Calculated properties

Compound; Space group; Method; Result
VMg2BiO6; Cmcm, orthorhombic; hybrid DFT (HSE06); "clamped-ion dielectric permittivity ε(∞) 3.52; lowest zone-centre optical mode frequency 19 cm-1; highest Γ-point phonon frequency including LO–TO splitting 1011 cm-1"
CaZrV2O8; I-4m2; DFT (r2SCAN); "clamped-ion dielectric permittivity ε(∞) 4.39; lowest zone-centre optical mode frequency 88 cm-1; highest Γ-point phonon frequency including LO–TO splitting 978 cm-1"
CaTe2O5; P21/c, monoclinic; DFT (r2SCAN); "clamped-ion dielectric permittivity ε(∞) 3.55; lowest zone-centre optical mode frequency 55 cm-1; highest Γ-point phonon frequency including LO–TO splitting 796 cm-1"
In4La2Ba6O15; Cc, monoclinic; DFT (r2SCAN); "clamped-ion dielectric permittivity ε(∞) 4.08; lowest zone-centre optical mode frequency 33 cm-1; highest Γ-point phonon frequency including LO–TO splitting 649 cm-1"
wolframite-type NbScO4; P2/c, monoclinic; DFT (r2SCAN); "clamped-ion dielectric permittivity ε(∞) 4.98; lowest zone-centre optical mode frequency 140 cm-1; highest Γ-point phonon frequency including LO–TO splitting 850 cm-1"
ScPrO3; Pnma, orthorhombic; hybrid DFT (HSE06); "clamped-ion dielectric permittivity ε(∞) 4.26; lowest zone-centre optical mode frequency 93 cm-1; highest Γ-point phonon frequency including LO–TO splitting 675 cm-1"
In2MgO4; P4122, tetragonal; DFT (r2SCAN); "clamped-ion dielectric permittivity ε(∞) 4.02; lowest zone-centre optical mode frequency 87 cm-1; highest Γ-point phonon frequency including LO–TO splitting 669 cm-1"
ZnTa2O6; P42/mnm; DFT (r2SCAN); "clamped-ion dielectric permittivity ε(∞) 5.09; lowest zone-centre optical mode frequency 28 cm-1; highest Γ-point phonon frequency including LO–TO splitting 889 cm-1"
Bi2Si3O9; P63/m, hexagonal; hybrid DFT (HSE06); "clamped-ion dielectric permittivity ε(∞) 3.20; lowest zone-centre optical mode frequency 63 cm-1; highest Γ-point phonon frequency including LO–TO splitting 1107 cm-1"
TeSO4; Cc; DFT (r2SCAN); "clamped-ion dielectric permittivity ε(∞) 3.96; lowest zone-centre optical mode frequency 78 cm-1; highest Γ-point phonon frequency including LO–TO splitting 1086 cm-1"
thortveitite-type V2Cd2O7; -; hybrid DFT (HSE06); "clamped-ion dielectric permittivity ε(∞) 3.88; lowest zone-centre optical mode frequency 78 cm-1; highest Γ-point phonon frequency including LO–TO splitting 1015 cm-1"
Y2CaO4; Pnma, orthorhombic; DFT (r2SCAN); "clamped-ion dielectric permittivity ε(∞) 3.92; lowest zone-centre optical mode frequency 63 cm-1; highest Γ-point phonon frequency including LO–TO splitting 660 cm-1"
AsO2; Pnma, orthorhombic; DFT (r2SCAN); clamped-ion dielectric permittivity ε(∞) 3.51
YCrO3; Pnma; HSE06, on the structure from r2SCAN; clamped-ion dielectric permittivity ε(∞) 4.59
Al4La2Ba6O15; Cc, monoclinic; DFT (r2SCAN); "clamped-ion dielectric permittivity ε(∞) 3.75; lowest zone-centre optical mode frequency 47 cm-1; highest Γ-point phonon frequency including LO–TO splitting 828 cm-1"
Ti3Sr2O8; C2/m, monoclinic; DFT (r2SCAN); "clamped-ion dielectric permittivity ε(∞) 4.35; lowest zone-centre optical mode frequency 50 cm-1; highest Γ-point phonon frequency including LO–TO splitting 744 cm-1"
Al6Sr2O11; Pnnm, orthorhombic; DFT (r2SCAN); "clamped-ion dielectric permittivity ε(∞) 2.89; lowest zone-centre optical mode frequency 51 cm-1; highest Γ-point phonon frequency including LO–TO splitting 966 cm-1"
SrNdCoO4; I4mm; DFT (r2SCAN); "clamped-ion dielectric permittivity ε(∞) 6.11; lowest zone-centre optical mode frequency 119 cm-1; highest Γ-point phonon frequency including LO–TO splitting 695 cm-1"
HfSr6O8; Fm-3m, cubic; r2SCAN0; "clamped-ion dielectric permittivity ε(∞) 3.09; lowest zone-centre optical mode frequency 73 cm-1; highest Γ-point phonon frequency including LO–TO splitting 604 cm-1"
TbSeO3F; P21/m, monoclinic; hybrid DFT (HSE06); "clamped-ion dielectric permittivity ε(∞) 2.69; lowest zone-centre optical mode frequency 46 cm-1; highest Γ-point phonon frequency including LO–TO splitting 932 cm-1"
Sr4LaO10B3; Cm, monoclinic; DFT (r2SCAN); "clamped-ion dielectric permittivity ε(∞) 3.00; lowest zone-centre optical mode frequency 50 cm-1; highest Γ-point phonon frequency including LO–TO splitting 1327 cm-1"
Sc2Ge3O9; P63/mcm; DFT (r2SCAN); "clamped-ion dielectric permittivity ε(∞) 3.53; lowest zone-centre optical mode frequency 42 cm-1; highest Γ-point phonon frequency including LO–TO splitting 985 cm-1"
orthorhombic Ta2CaO6; -; hybrid DFT (HSE06); "clamped-ion dielectric permittivity ε(∞) 4.24; lowest zone-centre optical mode frequency 48 cm-1; highest Γ-point phonon frequency including LO–TO splitting 922 cm-1"
Al4Sc2Ba6O15; P2/c, monoclinic; DFT (r2SCAN); "clamped-ion dielectric permittivity ε(∞) 3.63; lowest zone-centre optical mode frequency 41 cm-1; highest Γ-point phonon frequency including LO–TO splitting 907 cm-1"
BaSiN2; Cmce, orthorhombic; DFT (r2SCAN); "clamped-ion dielectric permittivity ε(∞) 4.90; lowest zone-centre optical mode frequency 78 cm-1; highest Γ-point phonon frequency including LO–TO splitting 1077 cm-1"
La8GaAl7O24; Pm-3m; hybrid DFT (HSE06); "clamped-ion dielectric permittivity ε(∞) 4.25; lowest zone-centre optical mode frequency -142 cm-1; highest Γ-point phonon frequency including LO–TO splitting 810 cm-1"
AuAgCl4; C2/c, monoclinic; DFT (r2SCAN); clamped-ion dielectric permittivity ε(∞) 4.56
tetragonal zircon VBiO4; I41/amd, tetragonal; r2SCANh; "clamped-ion dielectric permittivity ε(∞) 5.08; lowest zone-centre optical mode frequency 63 cm-1; highest Γ-point phonon frequency including LO–TO splitting 949 cm-1"
HfLa2Se5; Pnma, orthorhombic; DFT (r2SCAN); clamped-ion dielectric permittivity ε(∞) 9.43
ZrCu2Sr2S5; C2/m, monoclinic; DFT (r2SCAN); "clamped-ion dielectric permittivity ε(∞) 7.83; lowest zone-centre optical mode frequency 59 cm-1; highest Γ-point phonon frequency including LO–TO splitting 339 cm-1"
NiZnSi2O6; C2/c, monoclinic; HSE06, on the structure from r2SCAN+U; clamped-ion dielectric permittivity ε(∞) 3.04
NbSmO4; C2/c, monoclinic; DFT (r2SCAN); "clamped-ion dielectric permittivity ε(∞) 4.45; lowest zone-centre optical mode frequency 117 cm-1; highest Γ-point phonon frequency including LO–TO splitting 839 cm-1"